First-principles data

We ran LDA+U on Se substituting for Cl (site 1 of 3) in CsCaMnCl6 (C2) (1 in 18) and found that its net spin moment of the cell is 11 μB and its largest spin moment on one atom is 4.341 μB.
When a (001) slab of wolframite-type magnesium molybdate (4.9 Å thick film) is calculated with DFT-r2SCAN, the electron affinity is 3.89 eV.
When Ga_Sn^{0} in CuGaSnSe4 (I-4) (relative to the pure elements, supercell of 35 atoms) is calculated with vdW-DF3-opt1 (remark: doubtful: it includes the strain energy of another functional's geometry), the defect formation energy is -0.18 eV.
We ran N12-SX on Ca2SnSe4 (Cmmm) and found that its computed gap between filled and empty levels is 1.241 eV.
We ran HSE12 on a 2D sheet of InGeTe3 (P-31m) (4L) and found that its ionization energy is 5.77 eV.
We ran DFT-r2SCAN on a (10-10) slab of Y3NiGa3Si2 (P-62m) (5.9 Å thick film) and found that its surface energy is 1.16 J/m2.
When Cu_Au (site 1 of 3) in Ba3Au4 (R-3) (1 out of 16) is calculated with DFT-PBEsol, the density of states within about 0.4 eV of the Fermi level is 0.545 states/eV per atom.
We ran vdW-DF3-opt2 on V_In^{0} (site 4 of 6) in PdNi3In6 (P3m1) (relative to the pure elements, supercell of 30 atoms) (remark: doubtful: it includes the strain energy of another functional's geometry) and found that its defect formation energy is 1.17 eV.